Simulation summary

compound, symmetry, system, method, remark, surface energy [J/m²]
RuSn₃Sr, I4mm, "(100)-oriented surface, 9.6 Å thick layer", optB86b-vdW, doubtful: it includes the strain energy of another functional's geometry, 0.90
NbPd₄, I4/m, "(100)-oriented surface, 15.6 Å thick layer", hybrid DFT (HSE06), doubtful: it includes the strain energy of another functional's geometry, 1.93
Ag₂RhSr₄, C2/m, "(110)-oriented surface, 8.8 Å thick layer", r2SCAN+rVV10, doubtful: it includes the strain energy of another functional's geometry, 0.72
Ag₅Al₂, R3̄m, "(0001)-oriented surface, 15.8 Å thick layer", optB88-vdW, doubtful: it includes the strain energy of another functional's geometry, 0.95
B2 AgLa, -, "(110)-oriented surface, 15.9 Å thick layer", DFT (PBEsol), -, 0.82
MoPd₅, Cmmm, "(010)-oriented surface, 17.4 Å thick layer", optB86b-vdW, doubtful: it includes the strain energy of another functional's geometry, 1.75
CaF₆GaLi, P312, "(112̄0)-oriented surface, 7.6 Å thick layer", PBEsol+D3(BJ), doubtful: it includes the strain energy of another functional's geometry, 0.90
Sr2YSbO6, R-3, "(11-20) surface, 11.7 Å film", vdW-DF2, doubtful: it includes the strain energy of another functional's geometry, 1.20
BeCdSSe, P3m1, "(11-20) surface, 17.1 Å film", DFT (PBEsol), -, -0.03
Na₂Se₄SiZn, I4̄, "(100)-oriented surface, 16.6 Å thick layer", vdW-DF3-opt1, doubtful: it includes the strain energy of another functional's geometry, 0.37
CuTiW, P4/nmm, "(100)-oriented surface, 6.3 Å thick layer", DFT (r2SCAN), -, 2.99
HfP₂Sc, R3̄m, "(101̄0)-oriented surface, 6.4 Å thick layer", PET-MAD-S 1.6 (machine-learned potential), -, 2.11
HfIr2Zn, Fm-3m, "(110) surface, 4.4 Å film", vdW-DF3-opt2, doubtful: it includes the strain energy of another functional's geometry, 2.13
CoAsS, Pmn21, "(010) surface, 18.1 Å film", hybrid DFT (HSE06), doubtful: it includes the strain energy of another functional's geometry, 2.06
CaCu2As2, P4/nmm, "(100) surface, 4.1 Å film", r2SCAN+SOC, doubtful: it includes the strain energy of another functional's geometry, 0.68
HfN₄TiZr₂, P4mm, "(110)-oriented surface, 4.5 Å thick layer", DFT (r2SCAN), -, 1.55
InLaRh, P6̄2m, "(101̄0)-oriented surface, 19.6 Å thick layer", PET-OMat-S (machine-learned potential), -, 0.82
Al₄Fe₃, I4/mmm, "(100)-oriented surface, 4.5 Å thick layer", MEAM (force field), -, 1.70
Bi₂CuO₄, I4/mmm, "(100)-oriented surface, 7.8 Å thick layer", DFT-LDA, doubtful: it includes the strain energy of another functional's geometry, 1.02
Al₂As₅B₂In, R3m, "(112̄0)-oriented surface, 5.7 Å thick layer", DFT (PBEsol), -, 0.40
V₄W₅, I4/mmm, "(110)-oriented surface, 13.0 Å thick layer", PET-OMat-S (machine-learned potential), -, 2.95
Nb₃Ta₈, C2/m, "(100)-oriented surface, 7.7 Å thick layer", hybrid DFT (HSE06), doubtful: it includes the strain energy of another functional's geometry, 2.87
B₂MoNi, Pnma, "(001)-oriented surface, 4.5 Å thick layer", DFT-LDA, doubtful: it includes the strain energy of another functional's geometry, 2.71
MgRhY, P6̄2m, "(101̄0)-oriented surface, 18.8 Å thick layer", hybrid DFT (HSE06), doubtful: it includes the strain energy of another functional's geometry, 1.16